Task: estimate the r²SCAN+U result for FeOF (space group P4₂/m, #84).
Answer: formation energy per atom -2.12 eV per atom

Task: estimate the r2SCAN result for intermetallic Sr₂PtCu₃Sn₄ (space group P4̄m2, #115).
Answer: formation energy per atom -0.47 eV per atom

Task: estimate the r2SCAN result for potassium thallium neptunium oxide (K₄TlNp₃O₁₂) (space group Im3̄m, #229).
Answer: formation energy per atom -2.60 eV per atom

Q: What does r2SCAN give for La2RhIrP2O2 (space group P-4m2)?
A: The formation energy per atom is -2.23 eV per atom.